First-principles data

Crystal & Space group & System & Method & Result \\
\hline
α-titanium & - & [0001]–[1-100] shear strain: +5.4% & PET-MAD-S 1.6 (machine-learned potential) & total energy per atom referenced to zero strain 3.863 meV atom⁻¹; shear component of the stress tensor 1.329 GPa \\
hexagonal yttrium oxide sulfide & P-3m1 & (11-20)-plane biaxial strain: -1% & PET-OMat-S (machine-learned potential) & total energy per atom referenced to zero strain 2.150 meV atom⁻¹; mean in-plane stress σ_∥ (positive = tensile) -2.089 GPa \\